{"formula": "orthorhombic Al2VS4", "sg": "No. 62", "xc": "r2SCAN+rVV10", "elastic shear modulus [GPa]": 47, "E-modulus [GPa]": 118}
{"formula": "rhombohedral KMn2(PO4)3", "sg": "No. 148", "xc": "r2SCAN+U", "mean atomic volume [Å³ per atom]": 11.7}